Simulation summary

hexagonal ordered Ta$_{0.5}$Nb$_{0.5}$S$_{2}$ (P$\bar{6}$m2) by r²SCAN+rVV10 → net spin moment 0.3 μB/atom
tetragonal Y$_{2}$PdAu$_{3}$Al$_{4}$ (P$\bar{4}$m2) by r2SCAN meta-GGA → Y 4d orbital occupancy per atom 2.0, E$_{F}$-referenced center of mass of the occupied Y 4d partial DOS -2.29 eV, Pd 4d orbital occupancy per atom 9.4, E$_{F}$-referenced center of mass of the occupied Pd 4d partial DOS -3.48 eV, Au 5d orbital occupancy per atom 9.5, E$_{F}$-referenced center of mass of the occupied Au 5d partial DOS -5.76 eV